Relaxed structures from a DFT study of an O vacancy near the interface of amorphous Al2O3 on monolayer WSe2

They can include metastable forms and reference structures, such as a clean host or a free molecule. Learned potentials proposed many of the starting structures, and made any amorphous part.

A periodic cell (Al64H8O99Se32W16, charge +1, net moment 1 μB), relaxed in HSE06+D3(BJ):
219
Lattice="13.1978 0 0 0 11.4296 0 0 0 19.3007" pbc="T T T"
Se 3.859 0.6 1.644
Se 3.857 6.292 1.631
Se 2.197 9.161 1.635
Se 5.507 9.171 1.633
Se 0.556 0.595 1.665
Se 7.164 0.607 1.668
Se 10.453 0.616 1.689
Se 2.199 3.448 1.653
Se 5.511 3.445 1.67
Se 8.796 3.461 1.698
Se 12.078 3.488 1.732
Se 0.534 6.302 1.658
Se 7.161 6.299 1.653
Se 10.447 6.326 1.702
Se 8.807 9.178 1.655
Se 12.094 9.179 1.657
W 0.562 2.505 3.326
W 3.847 2.498 3.311
W 7.155 2.501 3.34
W 2.205 5.356 3.297
W 5.501 5.359 3.308
W 8.795 5.365 3.339
W 0.549 8.21 3.296
W 3.857 8.199 3.275
W 7.149 8.213 3.293
W 10.45 8.234 3.323
W 2.214 11.07 3.291
W 5.504 11.072 3.301
W 8.799 11.072 3.326
W 12.115 11.076 3.322
W 10.441 2.515 3.354
W 12.101 5.381 3.353
Se 0.583 0.594 4.949
Se 3.848 6.309 4.946
Se 2.218 9.151 4.922
Se 5.486 9.157 4.937
Se 3.854 0.589 4.956
Se 7.143 0.585 4.973
Se 10.458 0.594 4.976
Se 2.21 3.465 4.969
Se 5.489 3.455 4.973
Se 8.79 3.465 5.005
Se 12.114 3.462 4.996
Se 0.571 6.313 4.966
Se 7.136 6.325 4.964
Se 10.445 6.341 4.984
Se 8.781 9.155 4.957
Se 12.114 9.171 4.964
H 1.392 8.25 7.131
H 1.868 10.979 7.144
H 9.541 6.259 7.427
O 12.388 0.633 7.684
O 9.735 10.296 7.746
H 7.475 8.477 7.827
O 1.399 2.27 7.889
O 1.305 7.661 7.892
O 6.993 9.31 7.932
O 1.567 10.482 7.909
Al 10.658 0.43 7.965
O 9.449 5.482 7.975
O 4.238 7.47 8.089
O 9.137 1.172 8.175
O 6.851 6.151 8.183
O 6.637 0.437 8.327
O 4.27 1.857 8.263
O 7.114 3.412 8.269
O 4.368 4.666 8.334
O 12.186 9.05 8.345
Al 12.979 2.228 8.449
Al 5.382 3.232 8.435
O 11.666 3.293 8.389
O 12.028 6.06 8.358
Al 8.073 10.906 8.371
Al 5.335 8.87 8.547
Al 13.06 10.632 8.625
Al 12.869 7.451 8.688
Al 10.92 4.797 8.849
Al 7.938 4.994 8.838
O 4.275 10.246 8.756
Al 5.334 6.238 8.912
Al 2.7 7.335 8.916
Al 5.07 0.409 8.992
Al 2.618 1.959 9.008
Al 10.614 9.513 9.045
Al 8.318 2.376 9.071
Al 2.501 10.241 9.521
O 9.31 3.761 9.569
O 11.389 11.085 9.637
O 2.212 5.83 9.679
Al 3.463 4.576 9.907
O 5.793 7.893 9.921
O 9.849 8.255 9.891
O 2.76 0.494 10.01
O 0.749 10.146 10.089
O 8.484 10.52 10.094
O 13.19 1.756 10.211
O 2.814 8.528 10.233
O 2.493 3.161 10.353
O 0.107 7.446 10.45
O 7.867 1.709 10.604
O 4.809 5.577 10.556
O 5.138 0.781 10.709
O 7.582 5.061 10.679
O 10.652 5.553 10.681
Al 0.975 5.969 10.996
Al 11.99 0.765 11.118
Al 8.658 9.043 11.134
O 0.085 4.471 11.254
Al 9.22 4.489 11.275
Al 10.745 7.307 11.284
Al 8.697 0.3 11.435
Al 13.193 9.263 11.408
Al 6.355 1.708 11.52
Al 0.945 2.762 11.508
Al 5.777 7.979 11.61
Al 3.547 0.692 11.662
O 10.312 1.01 11.654
Al 6.047 4.899 11.656
O 11.491 8.91 11.734
O 9.126 7.539 11.985
Al 2.758 8.057 11.987
O 6.983 9.14 11.983
O 10.449 3.559 12.195
Al 11.743 4.784 12.157
O 2.138 6.342 12.303
O 3.637 10.501 12.345
O 12.636 10.895 12.268
O 6.394 3.276 12.359
O 1.813 1.16 12.48
O 9.179 10.181 12.482
O 7.18 0.45 12.568
O 12.566 1.927 12.629
O 6.444 6.533 12.566
O 1.29 8.864 12.576
O 11.725 6.538 12.652
O 4.376 7.857 12.651
O 4.224 1.971 12.795
O 1.842 3.597 13.011
O 4.588 4.896 13.065
O 8.749 5.222 13.116
Al 8.112 6.853 13.139
Al 10.918 10.106 13.079
Al 10.657 2.003 13.203
Al 0.322 0.605 13.466
Al 7.391 9.828 13.594
O 8.747 2.345 13.727
Al 2.727 5.164 13.676
Al 5.236 3.233 13.803
O 12.27 4.368 13.804
Al 5.043 6.55 13.806
Al 2.752 2.04 13.868
Al 3.956 10.453 14.027
O 10.858 0.191 14.06
Al 7.577 1.137 14.143
Al 8.343 3.968 14.236
Al 0.551 3.673 14.322
Al 11.846 7.182 14.269
O 7.876 8.158 14.305
Al 1.216 9.104 14.302
O 11.023 8.8 14.38
O 5.612 10.072 14.558
O 6.682 4.358 14.745
O 0.525 10.675 14.696
O 3.334 0.533 14.825
O 0.991 1.994 14.82
O 3.565 6.34 14.781
O 2.912 9.203 14.832
O 7.983 10.998 14.787
O 6.153 1.889 14.865
O 3.692 3.323 14.888
O 0.239 7.766 14.942
O 11.011 2.438 14.964
O 1.446 5.053 14.966
Al 11.305 4.158 15.3
O 11.097 6.026 15.415
O 5.885 6.979 15.428
Al 10.688 0.78 15.735
O 9.376 4.241 15.776
Al 7.605 7.772 16.047
Al 10.62 9.098 16.113
O 12.861 3.737 16.218
Al 4.395 6.538 16.305
Al 5.803 10.288 16.333
O 8.982 1.334 16.367
Al 6.63 4.847 16.435
O 12.304 0.671 16.525
O 9.451 7.857 16.483
Al 0.25 10.717 16.528
Al 8.274 11.037 16.533
Al 3.259 0.62 16.584
Al 6.105 1.888 16.64
Al 0.362 1.989 16.628
Al 3.659 3.583 16.643
Al 9.693 6.099 16.611
Al 3.078 9.088 16.635
O 9.97 10.62 16.552
Al 0.943 4.956 16.655
O 7.838 6.085 16.767
Al 0.234 7.949 16.761
O 7.201 9.339 16.778
O 4.875 4.901 16.905
O 12.203 9.215 16.881
O 4.123 10.503 16.933
O 6.633 0.283 17.038
O 1.563 0.627 17.042
Al 8.964 2.932 17.015
O 1.391 9.306 16.981
O 4.363 1.984 17.097
O 7.166 3.247 17.181
O 2.074 3.76 17.278
O 3.778 7.718 17.321
O 0.412 6.394 17.421
O 10.516 5.577 18.055
H 11.422 5.886 18.139
O 10.257 3.006 18.158
O 12.934 2.289 18.389
H 11.96 2.491 18.391
H 10.438 3.955 18.351
H 0.18 2.92 18.966

A periodic cell (Al64H8O99Se32W16), relaxed in HSE06+D3(BJ):
219
Lattice="13.1978 0 0 0 11.4296 0 0 0 19.3007" pbc="T T T"
Se 3.896 0.755 1.622
Se 7.206 0.763 1.633
Se 2.24 3.604 1.629
Se 5.551 3.6 1.63
Se 3.895 6.446 1.599
Se 0.58 6.462 1.636
Se 7.207 6.455 1.616
Se 2.237 9.322 1.612
Se 5.546 9.328 1.6
Se 8.854 9.334 1.624
Se 12.139 9.337 1.634
Se 0.606 0.745 1.654
Se 10.499 0.767 1.66
Se 8.843 3.62 1.663
Se 12.129 3.644 1.698
Se 10.493 6.488 1.671
W 3.897 8.353 3.244
W 0.607 2.663 3.304
W 3.894 2.658 3.283
W 7.195 2.66 3.301
W 10.486 2.668 3.321
W 2.249 5.511 3.273
W 5.546 5.513 3.27
W 8.841 5.523 3.306
W 12.143 5.537 3.323
W 0.594 8.37 3.276
W 7.191 8.369 3.256
W 10.494 8.39 3.298
W 2.261 11.223 3.279
W 5.547 11.23 3.271
W 8.841 11.229 3.294
W 12.155 11.231 3.302
Se 7.185 0.747 4.941
Se 0.622 0.752 4.93
Se 3.905 0.751 4.935
Se 2.257 3.62 4.948
Se 5.537 3.618 4.94
Se 0.613 6.469 4.941
Se 3.898 6.462 4.915
Se 7.178 6.481 4.929
Se 2.267 9.3 4.906
Se 5.527 9.311 4.898
Se 8.82 9.313 4.922
Se 12.155 9.328 4.944
Se 10.492 0.75 4.951
Se 8.83 3.619 4.969
Se 12.152 3.618 4.967
Se 10.486 6.494 4.959
H 1.443 8.239 7.149
H 1.744 11.255 7.164
H 9.546 6.263 7.455
O 12.381 0.654 7.699
H 7.467 8.648 7.662
O 6.985 9.479 7.774
O 9.75 10.32 7.766
O 1.528 10.598 7.834
O 1.438 2.256 7.933
Al 10.667 0.451 8.045
O 9.468 5.451 7.953
O 1.353 7.734 7.965
O 6.892 6.15 8.141
O 4.256 7.615 8.085
O 9.145 1.182 8.228
O 12.041 6.081 8.346
O 12.18 9.044 8.341
O 6.705 0.57 8.42
O 11.708 3.309 8.373
O 7.038 3.416 8.363
Al 8.088 10.949 8.386
O 4.33 2.041 8.475
Al 13.006 2.233 8.469
O 4.377 4.837 8.522
Al 5.352 9.031 8.491
O 4.284 10.417 8.63
Al 13.039 10.632 8.614
Al 12.897 7.457 8.708
Al 10.944 4.799 8.838
Al 7.945 4.963 8.816
Al 5.374 3.425 8.918
Al 5.383 6.387 8.856
Al 5.11 0.527 9.021
Al 2.76 7.433 9.002
Al 2.649 2.102 9.1
Al 8.214 2.323 9.114
Al 10.607 9.498 9.056
Al 2.493 10.375 9.388
O 9.293 3.706 9.537
O 11.397 11.074 9.649
O 2.257 5.966 9.797
O 5.983 8.09 9.794
O 9.838 8.235 9.89
O 2.75 0.566 10.045
O 0.767 10.15 10.045
O 8.434 10.479 10.104
O 13.183 1.777 10.238
Al 3.542 4.765 10.166
O 2.934 8.757 10.193
O 2.454 3.295 10.419
O 0.104 7.477 10.469
O 10.651 5.519 10.65
O 4.89 6.052 10.62
O 7.835 1.695 10.7
O 7.578 5.032 10.653
O 5.146 0.701 10.775
Al 0.989 6.024 11.1
Al 8.566 8.949 11.11
Al 12.005 0.741 11.156
Al 9.231 4.445 11.218
O 0.053 4.497 11.254
Al 10.729 7.272 11.282
Al 0.012 9.238 11.379
Al 8.667 0.234 11.471
Al 0.906 2.858 11.49
Al 5.944 4.727 11.487
Al 5.757 7.669 11.46
Al 6.324 1.651 11.648
Al 3.538 0.657 11.691
O 10.304 0.924 11.673
O 11.499 8.867 11.744
O 9.1 7.442 11.957
Al 3.037 8.734 11.981
O 6.933 8.92 12.002
O 10.453 3.484 12.139
Al 11.721 4.737 12.17
O 12.671 10.85 12.246
O 2.047 6.169 12.432
O 3.651 10.399 12.399
O 1.354 8.874 12.532
O 9.128 10.071 12.471
O 7.163 0.356 12.628
O 1.89 0.992 12.566
O 6.554 3.244 12.551
O 6.427 6.354 12.597
O 4.399 7.831 12.613
O 12.579 1.862 12.654
O 11.68 6.482 12.66
O 4.286 1.894 12.828
O 4.514 4.764 12.981
O 1.79 3.453 13.053
O 8.724 5.091 13.075
Al 8.084 6.734 13.111
Al 10.867 10.001 13.083
Al 10.63 1.951 13.206
Al 0.347 0.516 13.47
Al 7.381 9.651 13.583
O 8.75 2.219 13.716
Al 2.644 5.099 13.682
Al 7.909 3.746 13.783
O 12.222 4.287 13.821
Al 5.003 6.472 13.754
Al 2.734 1.962 13.905
Al 5.182 3.2 13.864
O 10.825 0.077 14.052
Al 3.975 10.405 14.132
Al 7.635 0.976 14.233
Al 11.82 7.09 14.287
O 7.905 8.017 14.316
Al 1.212 8.988 14.271
Al 0.49 3.556 14.36
O 10.992 8.707 14.394
O 5.603 9.976 14.61
O 0.522 10.56 14.694
O 6.552 4.285 14.784
O 3.578 6.199 14.787
O 2.908 9.122 14.823
O 7.987 10.799 14.8
O 3.35 0.468 14.873
O 6.194 1.785 14.891
O 0.966 1.876 14.854
O 3.678 3.214 14.934
O 0.235 7.667 14.918
O 10.999 2.328 14.973
O 1.424 4.914 15.01
Al 11.233 4.074 15.319
O 5.866 6.937 15.403
O 11.133 5.964 15.473
Al 10.669 0.658 15.717
O 9.458 4.193 15.914
Al 7.587 7.637 16.05
Al 10.589 8.969 16.135
O 12.832 3.618 16.234
O 8.922 1.21 16.273
Al 4.421 6.436 16.293
Al 5.791 10.151 16.384
O 12.277 0.533 16.52
Al 6.646 4.707 16.481
O 9.434 7.721 16.52
Al 0.23 10.588 16.516
Al 8.258 10.879 16.545
Al 3.242 0.532 16.637
Al 0.31 1.864 16.642
Al 3.061 8.973 16.634
O 9.961 10.507 16.593
Al 6.112 1.766 16.66
Al 3.656 3.495 16.689
Al 0.923 4.83 16.687
Al 9.68 5.94 16.653
Al 0.22 7.823 16.741
O 7.793 5.979 16.814
O 7.194 9.206 16.812
Al 8.98 2.821 16.946
O 4.881 4.806 16.943
O 12.189 9.088 16.877
O 1.377 9.184 16.976
O 4.098 10.397 16.952
O 6.627 0.152 17.066
O 1.537 0.515 17.068
O 4.367 1.883 17.134
O 7.175 3.116 17.195
O 2.071 3.659 17.331
O 3.783 7.614 17.311
O 0.429 6.29 17.436
O 10.476 5.447 18.141
O 10.216 2.797 18.18
H 11.828 2.328 18.345
H 11.363 5.794 18.258
O 12.82 2.162 18.388
H 10.4 3.747 18.37
H 0.001 2.853 18.941

A periodic cell (Al64H8O100Se32W16), relaxed in r2SCAN+rVV10:
220
Lattice="13.1978 0 0 0 11.4296 0 0 0 19.3007" pbc="T T T"
Se 0.562 0.806 1.612
Se 3.85 0.819 1.573
Se 7.162 0.829 1.582
Se 10.458 0.834 1.614
Se 2.191 3.667 1.585
Se 5.504 3.665 1.585
Se 8.799 3.687 1.619
Se 0.532 6.526 1.591
Se 3.848 6.509 1.553
Se 7.16 6.52 1.571
Se 10.446 6.556 1.63
Se 2.193 9.384 1.565
Se 5.502 9.393 1.55
Se 8.81 9.4 1.576
Se 12.094 9.401 1.589
Se 12.081 3.709 1.657
W 2.202 5.575 3.241
W 5.499 5.579 3.239
W 0.547 8.433 3.244
W 3.856 8.418 3.209
W 7.145 8.435 3.223
W 2.216 11.287 3.247
W 5.503 11.295 3.234
W 0.56 2.724 3.276
W 3.847 2.72 3.252
W 7.151 2.724 3.267
W 10.44 2.733 3.292
W 8.794 5.59 3.277
W 12.095 5.602 3.294
W 10.449 8.457 3.269
W 8.797 11.296 3.258
W 12.112 11.295 3.272
Se 0.579 0.812 4.919
Se 3.861 0.812 4.916
Se 7.141 0.812 4.921
Se 10.449 0.812 4.936
Se 2.21 3.682 4.931
Se 5.492 3.68 4.921
Se 0.565 6.532 4.923
Se 3.851 6.527 4.896
Se 7.131 6.549 4.913
Se 10.44 6.561 4.945
Se 2.224 9.36 4.883
Se 5.486 9.379 4.882
Se 8.772 9.382 4.903
Se 12.112 9.393 4.931
Se 8.784 3.683 4.952
Se 12.105 3.683 4.956
H 1.449 8.227 7.208
H 1.857 11 7.174
H 9.589 6.226 7.412
O 12.397 0.566 7.691
H 7.494 8.459 7.752
O 7.014 9.305 7.809
O 9.749 10.264 7.763
O 1.44 2.193 7.906
O 9.494 5.424 7.933
O 1.358 7.605 7.946
O 1.56 10.428 7.892
Al 10.669 0.397 8.044
O 6.898 6.116 8.13
O 4.272 7.473 8.101
O 9.135 1.124 8.229
O 6.631 0.398 8.298
O 7.118 3.371 8.304
O 12.079 5.978 8.341
O 4.319 1.887 8.39
O 11.686 3.21 8.356
O 12.188 8.97 8.35
Al 8.066 10.862 8.368
Al 13.011 2.155 8.455
O 4.438 4.69 8.487
Al 5.373 8.889 8.511
Al 13.062 10.56 8.629
Al 5.419 3.248 8.673
Al 12.901 7.38 8.705
O 4.26 10.229 8.705
Al 10.95 4.725 8.832
Al 7.974 4.954 8.801
Al 5.397 6.27 8.899
Al 5.081 0.368 9.006
Al 2.761 7.261 8.977
Al 2.645 1.954 9.068
Al 8.311 2.337 9.112
Al 10.613 9.439 9.052
O 9.353 3.708 9.541
Al 2.504 10.189 9.509
O 11.39 11.02 9.656
O 2.287 5.768 9.771
O 5.968 7.959 9.851
O 9.796 8.2 9.883
O 2.735 0.443 10.028
Al 3.62 4.555 10.125
O 0.755 10.062 10.085
O 8.388 10.475 10.11
O 13.186 1.704 10.227
O 2.863 8.496 10.263
O 2.502 3.145 10.411
O 5.321 3.356 10.504
O 0.112 7.384 10.469
O 7.76 1.738 10.641
O 7.611 5.016 10.646
O 4.869 5.868 10.633
O 5.135 0.625 10.735
O 10.671 5.504 10.662
Al 1.002 5.922 11.03
Al 11.964 0.716 11.149
Al 8.554 8.964 11.131
Al 9.245 4.441 11.243
O 0.093 4.423 11.276
Al 10.719 7.253 11.286
Al 13.181 9.209 11.424
Al 8.571 0.278 11.451
Al 6.165 1.818 11.539
Al 0.96 2.727 11.514
Al 5.753 7.723 11.542
Al 6.027 4.747 11.562
Al 3.556 0.569 11.674
O 10.253 0.923 11.659
O 11.462 8.86 11.72
O 9.104 7.46 11.986
Al 2.801 8.071 12.035
O 6.916 8.958 12.035
O 10.452 3.471 12.158
Al 11.74 4.718 12.169
O 12.643 10.835 12.269
O 2.132 6.32 12.361
O 3.587 10.371 12.382
O 1.854 1.086 12.51
O 9.091 10.096 12.497
O 7.081 0.442 12.565
O 12.555 1.85 12.645
O 6.618 3.301 12.639
O 6.465 6.363 12.618
O 1.274 8.809 12.595
O 11.704 6.478 12.661
O 4.406 7.764 12.694
O 4.326 1.906 12.795
O 1.837 3.525 13.045
O 4.53 4.774 13.027
O 8.765 5.11 13.12
Al 10.842 10.019 13.084
Al 10.608 1.928 13.227
Al 8.123 6.748 13.165
Al 0.327 0.532 13.481
Al 7.365 9.67 13.627
Al 2.697 5.119 13.689
O 8.751 2.216 13.784
O 12.237 4.292 13.819
Al 5.073 6.444 13.836
Al 2.772 1.968 13.885
Al 5.217 3.21 13.906
Al 7.964 3.778 13.89
O 10.821 0.097 14.067
Al 7.533 1.013 14.149
Al 3.953 10.341 14.064
Al 11.838 7.095 14.291
Al 1.195 9.024 14.321
Al 0.519 3.598 14.357
O 7.904 8.036 14.358
O 10.999 8.712 14.387
O 5.596 9.957 14.611
O 0.516 10.599 14.725
O 3.353 0.452 14.841
O 0.981 1.91 14.839
O 3.6 6.206 14.825
O 7.949 10.884 14.806
O 6.169 1.836 14.93
O 3.683 3.223 14.946
O 6.57 4.348 14.851
O 2.892 9.102 14.867
O 11.009 2.342 14.986
O 1.423 4.991 14.986
O 0.234 7.683 14.969
Al 11.239 4.083 15.318
O 11.13 5.969 15.469
O 5.876 6.958 15.481
Al 10.669 0.683 15.75
O 9.439 4.203 15.922
Al 7.6 7.66 16.108
Al 10.596 8.978 16.131
O 12.846 3.659 16.223
O 8.982 1.231 16.417
Al 4.41 6.453 16.355
Al 5.79 10.172 16.387
O 9.447 7.733 16.537
Al 3.252 0.537 16.611
O 12.281 0.576 16.556
Al 0.33 1.908 16.646
Al 6.651 4.735 16.56
O 9.957 10.508 16.558
Al 0.229 10.627 16.559
Al 8.264 10.938 16.558
Al 6.114 1.793 16.706
Al 3.656 3.506 16.707
Al 0.924 4.879 16.677
Al 9.695 5.957 16.672
Al 3.055 8.992 16.676
Al 0.214 7.857 16.79
O 7.205 9.241 16.828
O 7.81 6.002 16.893
O 12.181 9.12 16.902
Al 9 2.853 17.023
O 4.875 4.818 16.994
O 1.371 9.222 17.029
O 4.101 10.41 16.973
O 6.619 0.177 17.081
O 1.55 0.549 17.068
O 4.36 1.896 17.149
O 7.182 3.138 17.256
O 2.057 3.685 17.313
O 3.744 7.617 17.372
O 0.407 6.31 17.471
O 10.552 5.492 18.139
O 10.277 2.886 18.22
H 11.458 5.82 18.201
O 12.865 2.237 18.39
H 11.865 2.417 18.357
H 10.468 3.845 18.391
H 0.071 2.95 18.905
